Computed values

In_Hf near the a-HfO₂/a-InGaZn₄O₇ interface, site in the amorphous HfO₂ film, 0.6 Å off interface 2, CN = 7 (O) by hybrid DFT (HSE06) (remark: one site in one model; involves a charge at which the stack's own anions bond to each other; not converged with the cell's size; this method missed its lab check) -> (+1/-1) charge transition level above the VBM of amorphous InGaZn₄O₇ 1.50 eV, (+1/-1) charge transition level below the CBM of amorphous InGaZn₄O₇ 0.98 eV, (+1/-1) charge transition level above the VBM of amorphous HfO₂ 1.50 eV, (+1/-1) charge transition level below the CBM of amorphous HfO₂ 4.06 eV